First-principles data

SrH2S2, two-dimensional structure, two monolayers stacked with a 180° twist, hydrogen above hydrogen
functional: rVV10
binding energy per unit area between the two layers: 0.075 J/m²

cubic AlNiPdHf [F-43m]
functional: MACE-MPA-0 (machine-learned potential)
E_f: -0.69 eV per atom

rhombohedral WMoB4 [R3m], 1/1 superlattice
functional: WC
remark: doubtful: it includes the strain energy of another functional's geometry
E_f: -0.46 eV per atom

WNi4 [Immm]
functional: r2SCAN+rVV10
remark: doubtful: it includes the strain energy of another functional's geometry
E_f: 0.05 eV per atom

orthorhombic In2BrCl [Pmmn], 4/4 superlattice
functional: evGW0@r2SCAN
calculated E_gap: 1.96 eV

hexagonal Ti2SeS [P-6m2], 3/3 superlattice
functional: r²SCAN
mass per unit volume: 5.374 g/cm3
nearest-neighbor distance averaged over all atoms: 2.529 Å
cell length a: 3.341 Å
c-axis length: 19.83 Å
mean bond length at the Se site for 6-fold coordination: 2.584 Å
mean bond length at the S site for 6-fold coordination: 2.497 Å

hexagonal CuTlO2 [P63/mmc]
functional: r²SCAN
mean atomic volume: 15.3 Å^3/atom

tetragonal CdZnY6N2 [P4/mmm], 1/1 superlattice
functional: PET-OMat-S (machine-learned potential)
B_0: 70 GPa